We ran r²SCAN+rVV10 on Li2TiTeO6 in R3 and found that its formation energy per atom is -2.24 eV/atom.
When SrIr3Al2 in P6/mmm is calculated with r²SCAN, the formation energy per atom is -0.71 eV/atom.
We ran r²SCAN on TaMoBC in Cmcm and found that its formation energy per atom is -0.66 eV/atom.
When MgV2Al4Si in Pmm2 is calculated with GGA-PBE, the formation energy per atom is -0.18 eV/atom.
When Ta3Al in Pm-3n is calculated with r²SCAN, the formation energy per atom is -0.15 eV/atom. In experiments on Ta3Al (phase not stated), the formation enthalpy is -37.2 kJ/mol, or -0.0964 eV/atom (298 K, Knudsen effusion mass spectrometry).
We ran r²SCAN on BeO in Pbam and found that its formation energy per atom is -2.96 eV/atom. Experiment gives BeO (bromellite, P63mc) a formation enthalpy of -609.4 kJ/mol, or -3.158 eV/atom (298.15 K).
When WReSb in F-43m is calculated with r²SCAN, the formation energy per atom is 0.31 eV/atom.
We ran r²SCAN+rVV10 on Sr2PtGaGe2 in Imm2 and found that its formation energy per atom is -0.77 eV/atom.
We ran r²SCAN+rVV10 on Sr2PbO3 in Immm and found that its formation energy per atom is -2.41 eV/atom.
When C5H4 in C2/m is calculated with r²SCAN+rVV10, the formation energy per atom is -0.07 eV/atom.
When K2Ge2O3 in R-3m is calculated with HSE, the formation energy per atom is -1.46 eV/atom.
When Rb2AuP in Cmcm is calculated with r²SCAN+rVV10, the formation energy per atom is -0.56 eV/atom.
When SrGa3Ge in I4mm is calculated with GGA-PBEsol, the formation energy per atom is -0.40 eV/atom.
When SrPt2Ge2 in P4/nmm is calculated with r²SCAN, the formation energy per atom is -0.85 eV/atom.
We ran HSE on KH2ClF6 in C2/m and found that its formation energy per atom is -1.48 eV/atom.
When MgZn3Ti2O8 in Cc is calculated with r²SCAN, the formation energy per atom is -2.56 eV/atom.